1. bare, unpassivated NiSi(010) (space group No. 62, Pnma setting, b shortest), surface Ni atom (bonded to H and 4 Si, and to Si of the adsorbate; 0.2 Å above the adsorbate-free surface's top heavy atom) beside intact adsorbed SiH3(NMe2), coverage 0.89 per nm²: PBEsol ΔSCF on r2SCAN+rVV10 geometries (remark: its lab check passed, but had no case like this; the thin slab distorts; the surface is metastable, as it has a lower form; its calibration, in a metal, may not carry over) Ni 2p3/2 core-level binding energy relative to E_F (calibrated against one experimental peak) 853.67 eV
2. α-cristobalite SiO2(101) with 4.9 single silanols per nm², Ni atom (in HNiS; bonded to S, and to 2 O of the surface) of the adsorbed product of the step O-Ni(C5H5)* + H2S → O-Ni(SH)* + CpH (earlier: NiCp2 binds at O-H and loses Cp as CpH), coverage 0.61 per nm²: HSE06 ΔSCF on r2SCAN+rVV10 geometries (remark: its lab check passed, but had no case like this; its calibration, in a metal, may not carry over; the product may have lower forms; less sure, as electrons probably drifted into a level that the hole pulls down; about the mean of a spin-split line; functionals disagree widely; less sure for a transition metal in a compound) binding energy E_b of the nickel 2p3/2 level with respect to the vacuum level of the surface without adsorbates (calibrated to one measured line) 862.22 eV
3. bare (110)-oriented molybdenum surface, Ni atom (in C10H9Ni; bonded to 4 C, and to 4 Mo of the surface) of reacted NiCp2 (split into C10H9Ni (on Mo) and H (on Mo)), coverage 0.89 per nm²: PBEsol ΔSCF on r2SCAN+rVV10 geometries (remark: its lab check passed, but had no case like this; its calibration, in a metal, may not carry over; other products may be lower; less sure for a transition metal in a compound) Ni 2p3/2 core-level binding energy relative to E_F (calibrated against one experimental peak) 853.21 eV
4. bare (111)-oriented aluminum surface, Ni atom (in C3NiO3; bonded to 3 C, and to 3 Al of the surface) of the adsorbed product of the step Ni(CO)4 → Ni(CO)3* + CO*, coverage 0.91 per nm²: PBEsol ΔSCF on r2SCAN+rVV10 geometries (remark: its lab check passed, but had no case like this; its calibration, in a metal, may not carry over; the product may have lower forms; less sure for a transition metal in a compound) Ni 2p3/2 core-level binding energy relative to E_F (calibrated against one experimental peak) 854.87 eV